DFT results

r2SCAN+rVV10 predicts that a loss peak (mostly the bend of OH bonded to Si) in the infrared difference spectrum (after less before, reacting groups only, field normal to the surface, 20 cm-1 line width) of the step Sn-O-H* + HfCl4 → Sn-O-HfCl3* + HCl (earlier: SnCl4 binds at O-H and loses Cl as HCl, then H2O replaces the grafted group's Cl with OH, releasing HCl (three times)) on (101)-oriented alpha-cristobalite SiO₂ with 4.9 Q3 Si-OH surface sites per nm² (computational cell 1.6 nm² in area) (remark: such values missed their lab check in r2SCAN+rVV10; the product may have lower forms) has a harmonic wavenumber of 1100 cm-1.